Q: What does mBJ give for Na2SrBe2F8 (space group R-3m)?
A: The calculated band-gap energy is 10.98 eV.

Task: estimate the MACE-MPA-0 (machine-learned potential) result for Zr4WN5 (space group R-3m).
Answer: E_form -1.39 eV atom⁻¹

Task: estimate the r2SCAN meta-GGA result for Cd6S5Se (space group R3m) (at p = 2 GPa).
Answer: CBM effective mass 0.14 m0

Q: What does r2SCAN meta-GGA give for Mg3ZnPb2S4Se2 (space group P1)?
A: The cell volume per atom is 26.4 Å3/atom.

Task: estimate the SevenNet-l3i5 (machine-learned potential) result for MgGeZn4O6 (space group P3) (remark: without LO-TO splitting).
Answer: highest-frequency Γ mode without LO–TO splitting 534 cm⁻¹

Task: estimate the SevenNet-l3i5 (machine-learned potential) result for Lu2Sc6SbAs7 (space group Imm2) (remark: without LO-TO splitting).
Answer: highest-frequency Γ mode without LO–TO splitting 243 cm⁻¹

Q: What does HSE06+D3(BJ) give for C2H7N3S2 (space group P-1)?
A: The cell volume per atom is 9.7 Å3/atom.

Task: estimate the r2SCAN+rVV10 result for FeMn2PtNi4 (space group Pmmm) (remark: not the ground state; doubtful: it includes the strain energy of another functional's geometry).
Answer: E_form -0.26 eV atom⁻¹